First-principles data

formula & symmetry & method & highest polar longitudinal frequency [cm-1] \\
\hline
MnSr2As2 & Cmc21 & r2SCAN+rVV10 and HSE06 & 245 \\
Mg2Sr2As3 & C2/m & r2SCAN and r2SCAN+rVV10 & 316 \\
SiSeS & Cmmm & r2SCAN and r2SCAN+rVV10 & 606 \\
Nd2(C3H2O6)3·6H2O & R32 & r2SCAN and r2SCAN+rVV10 & 3609 \\
β-GaS & P63/mmc & r2SCAN and r2SCAN+rVV10 & 359 \\
Zn2LaPN4 & I-42m & r²SCAN & 954 \\
spinel Cu2GeO4 & I41/amd & PBEsol+U & 753 \\
KMnGa2(PO4)3·2H2O & C2/c & r2SCAN+U and HSE06 & 3546 \\
YSb3O9 & Cmcm & r²SCAN & 922 \\
MoZnMg2O6 & R3 & r²SCAN & 844 \\
SrZnSnSe4 & Ama2 & r2SCAN and r2SCAN+rVV10 & 274 \\
GaCsS2-mC16 & - & r2SCAN and r2SCAN+rVV10 & 381 \\